Within LDA, MgGaAlSe2Te2 [C2, no. 5] is found to have a hole mass (harmonic mean over directions) of 0.305 m_e.

chalcopyrite BeCN2 [I-42d, no. 122] was studied in r2SCAN, where its hole mass (harmonic mean over directions) equals 0.566 m_e.

Within PBEsol, Sn2SiS4 [Cm] (remark: doubtful: it relaxed to a cell whose proportions differ from the given one's by over 8%) is found to have a hole mass (harmonic mean over directions) of 0.267 m_e.

double perovskite La2NiPtO6 was studied in PBEsol, where its hole mass (harmonic mean over directions) equals 2.714 m_e, its shear modulus (Hill average) equals 54.34 GPa, its Young's modulus (Hill average) equals 147.5 GPa, its largest spin moment on one atom equals 1.432 μB, its Poisson's ratio (Hill average) equals 0.357 and its longitudinal speed of sound in a polycrystal equals 5.351 km/s.

cesium hexafluorobromate (CsBrF6) [R-3m, no. 166] was studied in TM (remark: doubtful), where its hole mass (harmonic mean over directions) equals 3.967 m_e.

Within r2SCAN+D4, CaLa2ThN4 [I4/mmm, no. 139] is found to have a hole mass (harmonic mean over directions) of 0.608 m_e.

Within rVV10, an isolated sheet of Hf2S3Se [Pm, no. 6] (2 monolayers) (remark: doubtful: two programs disagree under rVV10) is found to have a hole mass (harmonic mean over directions) of 0.230 m_e.

Within optPBE-vdW, Ca3STe2 [P6_3/mmc, no. 194] is found to have a hole mass (harmonic mean over directions) of 0.373 m_e.

Within PBEsol+D3(BJ), MgZn4SeTe4 [Cm] is found to have a hole mass (harmonic mean over directions) of 0.233 m_e.

tricalcium aluminate (Ca3Al2O6) [I4/mmm, no. 139] was studied in r2SCAN, where its hole mass (harmonic mean over directions) equals 1.038 m_e.

Within LDA, Na4InBr5 [I4/m, no. 87] is found to have a hole mass (harmonic mean over directions) of 0.530 m_e.

Cs2Ga2As2O [C2/m, no. 12] was studied in HISS+SOC (remark: doubtful), where its hole mass (harmonic mean over directions) equals 0.578 m_e.

SnTiO3 [P2_1/m, no. 11] was studied in MS1, where its hole mass (harmonic mean over directions) equals 1.443 m_e.

Sc2S2Se [Immm, no. 71] was studied in r2SCAN, where its hole mass (harmonic mean over directions) equals 0.353 m_e.

Sc3Cu3Se4S2 [Cm, no. 8] was studied in PBEsol, where its hole mass (harmonic mean over directions) equals 0.327 m_e, its shear modulus (Hill average) equals 34.12 GPa, its Young's modulus (Hill average) equals 90.27 GPa, its highest zone-centre vibration of the computed cell equals 344.5 cm⁻¹, its energy of mixing from ScCuSe2 and ScCuS2 in the P3m1 structure equals 2.873 meV/atom and its Poisson's ratio (Hill average) equals 0.323.

Rb2PdH4 [I4/mmm, no. 139] was studied in AM05 (remark: doubtful), where its hole mass (harmonic mean over directions) equals 7.623 m_e.

Within PBEsol, CaAgTeF [P4/nmm, no. 129] (remark: doubtful) is found to have a hole mass (harmonic mean over directions) of 0.414 m_e.

Ba4SeSTe2 [Pmm2] was studied in TASK, where its hole mass (harmonic mean over directions) equals 0.610 m_e.

Within rev-vdW-DF2, a sheet of LiSnBr3 [Cmc21] (1 layer) is found to have a hole mass (harmonic mean over directions) of 1.109 m_e.

Within rev-vdW-DF2, SrCa5S6 [C2/m, no. 12] is found to have a hole mass (harmonic mean over directions) of 0.494 m_e.

Within LDA, ZnCdGe2O6 [R3] is found to have a hole mass (harmonic mean over directions) of 1.853 m_e.

Within r2SCAN, aluminum vanadate (AlVO4) [Cmcm, no. 63] is found to have a hole mass (harmonic mean over directions) of 1.935 m_e.

Pb4SnS5 [I4/m, no. 87] was studied in r2SCAN, where its hole mass (harmonic mean over directions) equals 0.124 m_e.

Within r2SCAN+rVV10, Ca2PtO4 [Pbam, no. 55] (remark: doubtful) is found to have a hole mass (harmonic mean over directions) of 2.056 m_e.